Crystal, Symmetry, Functional, Mass per unit volume [g/cm3], E_compound − E_competing phases [meV atom⁻¹], E_coh [eV/atom]
AgInSiTe4, #82, DFT-r2SCAN, 5.30, 4, 2.97
LiCoSiO4, Imma, DFT-r2SCAN, 4.37, 21, 5.47